At the ωB97X-D3(BJ) level, the transition state of the gas-phase ligand exchange Ti(N(CH3)2)3Cp + BH3 → TiH(N(CH3)2)2Cp + BH2N(CH3)2 (S = 0 pathway, step 2 of 2) shows an imaginary-mode wavenumber (magnitude) of 98 cm^-1, a r_Ti–B (extra reactant–reactant bond) of 2.81 angstrom, a Mayer bond order of the additional Ti–B bond between the two reactants of 0.25 and a sum of Hirshfeld atomic charges Σq over the fragment from reactant 1 of 0.25 e. According to r2SCAN+rVV10, AlN(10-10), with one OH on each top Al and one H on each top N, after replacing 4.3 OH per nm² by Cl (0.93 nm² cell) (remark: the starting surface has a lower form) has a mean Bader charge of added Cl bonded to 1 Al of -0.83 e and an average Cl–Al bond length of added Cl bonded to 1 Al of 2.131 angstrom. At the ωB97X-D3(BJ) level, gaseous GaH(NH2) (name: amidohydridogallium) shows a Ga–H interatomic distance (central atom to ligand) of 1.590 angstrom, a Ga–N interatomic distance of 1.826 angstrom and a θ(H–Ga–N) of 117 °. According to r2SCAN with HSE06 band edges, Sb_Hf in ordered Hf0.5Zr0.5O2 (P-1, no. 2) (ordered alloy) (remark: this method missed its lab check on levels) has a ZPL position for hole capture by a center of charge -1 of 2.90 eV, a relaxation energy E_rel (hole capture, initial charge -1) of 0.96 eV, a mean phonon energy ħω for hole capture at q = -1 of 65 meV, a lower bound on the Huang–Rhys factor S for hole capture in charge state -1 of 14.8, a classical NMP hole-capture barrier (initial charge state -1) of 0.97 eV and a 300 K emission peak width (FWHM) for capture of a VBM hole by the -1 charge state of 0.64 eV. According to r²SCAN, the (Si_Al + H_i) complex in sapphire (Al2O3) (charge -1, C3 symmetry, atom: the defect's H, with 1 Si and 1 Al as neighbours) has an angle at the hydrogen atom between its bonds to Si and Al of 180 °. At the r2SCAN+rVV10 level, one triplet O2 molecule in non-crystalline SiO2 (at one cell's bottleneck, in a ring of 7 Si and 7 O atoms, centred 2.1 Å from the nearest atom of the undisturbed glass, closest contact O to O 2.59 Å, at the transition state) (remark: a learned potential made the glass; the search can miss sites where the gas takes an electron or reacts) shows a total Bader charge of the molecule of -0.04 e, an on-molecule spin as a fraction of the free-molecule spin (S/S_free) of 0.98, a separation of the bonded atoms in the molecule of 1.226 angstrom, a maximum atomic displacement of the glass of 0.54 angstrom and an energy cost of deforming the glass of 0.28 eV. According to CCSD(T)//ωB97X-D3(BJ), the gas-phase reaction e + PH(SiH3) → P(SiH3)⁺ + H + 2e with rearrangement of the fragment ion (remark: not checked against measurements) has a 0 K thermochemical threshold energy of 11.31 eV. At the ωB97X-D3(BJ) level, gaseous GeCl3(OMe)⁻ (doublet, anion of: trichloro(methoxy)germane) shows a maximum Cl–Ge–O valence angle of 101 °. At the transition-state theory on HSE06-D3(BJ)//r2SCAN+rVV10 level, the reaction N-[C3H7Cl2Si]* + Hf(NMe2)4 → N-Hf(NMe2)3* + [C3H7Cl2Si]NMe2 (Hf(NMe2)4 = tetrakis(dimethylamido)hafnium) at a full inhibitor layer of trichloro(propyl)silane (bound by Si(nPr)Cl3 + H* → SiC3H7Cl2* + HCl; 2.6 per nm²) on amorphous Si3N4 with 4.3 NH2 and 4.3 NH per nm² (1.16 nm² cell, gas at 10 Pa) (remark: not checked against measurements; from a constrained structure, not a true saddle; its edge-sharing tetrahedra may be unusually reactive; one patch of a glass that a learned potential made; the slab has a lower form; with estimated vibrations) shows a log10(k/s⁻¹) from the adsorbed state at 250 °C of -48.4. At the a collision-limit estimate on r2SCAN-D4//PBE0-D3(BJ) level, the gas-phase reaction W(vtms)(CO)5 → W(vtms)(CO)4 + CO (vtms: vinyltrimethylsilane) (remark: not checked against measurements) shows a log10 of the upper limit to the high-pressure-limit rate constant (s⁻¹) at 200 °C of 1.4, a log10 of the upper limit to the high-pressure-limit rate constant (s⁻¹) at 300 °C of 4.3 and a log10 of the upper limit to the high-pressure-limit rate constant (s⁻¹) at 400 °C of 6.3. At the r2SCAN + harmonic transition-state theory level, one additional N atom incorporated in an amorphous Ta36Si14N50 matrix (averaged over the simulated samples, no tunneling contribution) (remark: not checked against measurements; the glass itself settled at a site, which makes this unsure; a saddle's energy may be too low, if the glass itself settled; mostly host atoms move at a saddle, so the prefactor is poor; a cell of the glass isn't fully settled; exchange with the host's own atoms wasn't searched, and may be easier; for H in metallic glasses such barriers are mostly above the measured ones; a learned potential made the glass; may be off by several orders of magnitude) shows a log10 of the diffusion coefficient in m²/s at 25 °C of -54.5, a log10 of the diffusion coefficient in m²/s at 100 °C of -44.9 and a log10 of the diffusion coefficient in m²/s at 400 °C of -27.8. According to ωB97M-V/C-PCM//B3LYP-D4 with no outer waters and a literature proton hydration energy, the aqueous half-reaction [Sn(C2O4)(OH)2(H2O)2] + 2 e⁻ ⇌ [Sn(C2O4)(OH)2]²⁻ + 2 H2O (ligand, in any protonation state: oxalate) (remark: the same calculation in ωB97M-V/SMD missed its lab check) has a standard electrode potential relative to the standard hydrogen electrode (SHE) of -0.08 V. According to CCSD(T)//ωB97X-D3(BJ), the gas-phase dissociative ionization e⁻ + SiF(SH) → SiF⁺ + SH + 2 e⁻ (remark: not checked against measurements) has a 0 K thermochemical threshold energy of 11.08 eV. According to rev-vdW-DF2, Ru_2 on single-layer MoS2 (adsorption only, no surface reaction) (remark: the same calculation in r2SCAN+rVV10 missed its lab check; a much lower form may have been missed; rests on an intact structure that is metastable against reacting with the surface) has an energy of the heaped or upright form less the flat-lying form of 2.05 eV. According to ωB97M-V//r2SCAN+rVV10, trichloro(cyclopentadienyl)hafnium adsorbed on a full inhibitor layer of bis(dimethylamino)dimethylsilane (bound by SiMe2(NMe2)2 + H* → SiC4H12N* + C2H7N; 1.7 per nm²), less one molecule per cell, on a-HfO2 slab with 6.7 surface OH per nm² (1.19 nm² supercell) (remark: not checked against measurements; includes a rearrangement of the surface; one patch of a glass that a learned potential made) has an adsorption energy for molecular (undissociated) adsorption, negative if favourable of -1.43 eV. At the ωB97M-V/SMD//B3LYP-D4 level, the aqueous cleavage of the Si-O bond of Si(OH)3-OSn(OH)3 (a cluster model of a silicate of Sn) by F⁻ (3 further explicit waters, etchant at 1 mol/L, associative path) (remark: this method missed its lab check; includes the metal's uptake of water; the metal may hold too few waters; forms with a further bridge, which can be much lower, were left out) shows a complexation free energy at 25 °C (reactant complex minus separated reactants) of -54.7 kJ/mol, a Gibbs free energy of the first transition state (Si-F bond formation) relative to the separated reactants at 25 °C of -6.6 kJ/mol, a G_rel of the 1st intermediate (adduct, T = 25 °C, referenced to separated reactants) of -9.1 kJ/mol, a ΔG‡ of TS2 (2 H transfers) measured from the separated reactants at 25 °C of 6.3 kJ/mol, a Gibbs free energy change from the separated reactants to the second intermediate, an adduct, at 25 °C of -32.5 kJ/mol and a G_rel of the 3rd TS (Si-O bond-breaking step, T = 25 °C, zero at isolated reactants) of -21.5 kJ/mol.